First-principles data

CsZr₂Ti₃NbO₁₃(100) (P1̄) was studied in r2SCAN meta-GGA, where its ionization potential equals 6.13 eV.

Mg₄Si₆O₆N₆Te(110) (P4̄3m) was studied in r2SCAN meta-GGA, where its ionization potential equals 4.83 eV.